Computed values

Ca3 O13 Zr5 (space group No. 2) by DFT (r2SCAN) -> energy above the convex hull of competing phases 80 meV atom⁻¹
Ge2 I6 Sn1 (space group No. 43) by r²SCAN+rVV10 -> total magnetic moment per atom 0.0 μB/atom
(11-26)-oriented La1 Mg2 Ni9 surface (space group No. 166) by DFT (r2SCAN) -> E_vac − EF 3.8 eV
M'-type TmTaO₄ by DFT (r2SCAN) -> shear modulus G 78 GPa
Pt3 V1 (space group No. 221) by DFT (r2SCAN) -> total magnetic moment per atom 0.3 μB/atom [lab value: saturation moment per atom = 0.0253 μB (Cu3Au type, atomically ordered)]
(001)-oriented scheelite ThGeO₄ surface, against: GaAs by HSE06, as a correction to r²SCAN -> HSE06 ionization potential 8.15 eV, E_vac − EC (HSE06) 2.02 eV
Sr2Th3Hf5N10 (space group C2/m) by DFT (r2SCAN) -> K0 197 GPa
(0001)-oriented C1 Mo2 Si3 Zr3 surface (space group No. 193) by DFT (r2SCAN) -> surface energy σ 2.3 J m-2
Ge3SiO8 (space group Cmmm) by DFT (r2SCAN) -> computed smallest direct gap 3.21 eV
Al2 Fe1 Tc1 (space group No. 225) by DFT (r2SCAN) -> mass per unit volume 6.47 g/cc, energy above the convex hull of competing phases 128 meV atom⁻¹, E_coh 4.80 eV per atom, electronic density of states at the Fermi level N(EF) 0.51 per eV per atom
Al1 Cu1 P4 Sn2 (space group No. 82) by r²SCAN+rVV10 -> K0 83 GPa
Al1 Mg17 Te18 (space group No. 10), sodium on the magnesium site by r²SCAN, against HSE06's band edges -> donor ionisation energy (EC − ED) 1.02 eV, defect acceptor level above the valence band edge 1.78 eV, deepest defect level measured from the nearest band edge 1.02 eV
zinc-blende InP (space group F-43m) by evGW0 -> computed energy gap 1.5 eV [lab value: band gap = 1.35 eV (cubic (-43m))]
Co1 Ge2 Th1 (space group No. 63) by DFT (r2SCAN) (remark: the magnetic order is undecided) -> total magnetic moment per atom 0.2 μB/atom
NaPd3Si2 (space group Imm2) by DFT (r2SCAN) -> average volume per atom 16 Å³ per atom
(201)-oriented Ge1 Os5 Ti4 surface (space group No. 12) by DFT (r2SCAN) -> surface energy σ 3.0 J m-2